Within HSE06 on r²SCAN+rVV10 geometries, the P21/c monoclinic phase of HfO2 with Ce dopants occupying 6.25% of cation sites (polar-phase (001) in-plane lattice, ε∥ = +2%, this phase in its lowest-energy epitaxial orientation, single quasirandom Hf30Ce2O64 supercell) (remark: not checked against measurements) is found to have a calculated bandgap energy (counting any defect levels) of 4.07 eV.
wurtzite Al0.67Sc0.33N with Zn on 18.8% of the cation sites and compensating vacancies on 6.25% of the N sites (stress-free, one quasi-random Al23Sc16Zn9N45 cell, uniform polarization reversal through the layered hexagonal structure) was studied in HSE06 on r²SCAN+rVV10 geometries, where its calculated bandgap energy (at the transition state) equals 1.78 eV.
Si-substituted Pca2₁ Hf0.5Zr0.5O2, 3.12% of cation sites (unstressed, disorder represented by a single Zr16Hf15SiO64 quasirandom cell) was studied in HSE06 on r²SCAN+rVV10 geometries (remark: not checked against measurements), where its calculated bandgap energy (counting any defect levels) equals 5.59 eV.
Within HSE06 on r²SCAN+rVV10 geometries, ZrO2:Lu (6.25 cat%) in the monoclinic P21/c phase with compensating V_O on 1.56% of sites (polar-phase (001) in-plane lattice, ε∥ = -2%, this phase in its lowest-energy epitaxial orientation, single quasirandom Zr30Lu2O63 supercell) (remark: not checked against measurements) is found to have a calculated bandgap energy (counting any defect levels) of 5.10 eV.